Formula & Space group & Method & Result \\
\hline
Sc3CoAu2 & P4/mmm & BLYP & ΔE$_{f}$ -0.73 eV per atom \\
monoclinic Sr$_{3}$La$_{3}$AlGa$_{2}$Si$_{3}$ & C2, #5 & HSE06 & calculated E$_{gap}$ 0.00 eV \\
hexagonal Zr$_{3}$Ti$_{3}$CoSe$_{2}$ & P$\bar{6}$2m, #189 & r²SCAN & volume per atom 17.3 Å3/atom \\
tetragonal Rb$_{3}$AuI$_{2}$ & I4/mmm, #139 & LDA & volume per atom 42.4 Å3/atom \\